First-principles data

At the r²SCAN+rVV10 level, a free-standing (112) film of 8 cation layers cut from tetragonal (P42/nmc) Hf0.5Zr0.5O2 (indexed on a 3.6 × 3.6 × 5.2 Å cell, Hf and Zr in alternate planes, with 1 × (O replaced by 2 Cl) on each face per 37 Å² cell) (remark: not checked against measurements; the film left that phase as it relaxed, and what it became depends on the search) shows an effective coordination number in cation layer 1 (counted from the surface, mean of both faces) of 5.8, an effective coordination number in cation layer 2 (counted from the surface, mean of both faces) of 6.2, an effective coordination number in cation layer 3 (counted from the surface, mean of both faces) of 6.8 and an effective coordination number in cation layer 4 (counted from the surface, mean of both faces) of 6.7.